Computed values

vdW-DF-cx predicts that a (110) film of ZrAg4 (about 14 Å thick ({210} on the underlying cubic axes), with Cu for the outermost Ag) has a work function φ of 4.62 eV. DFT (PBEsol) gives an Au₃GaSn(100) slab in P2₁/m (10.9 Å thick film) a work function φ of 4.54 eV. DFT (PBEsol) gives a FeRh₂Co(100) slab in I-4m2 (3.6 Å thick film) a work function φ of 4.79 eV. DFT-LDA gives the (010) surface of Ni3Si4 in C2/m (9.0 Å film) a work function φ of 5.14 eV.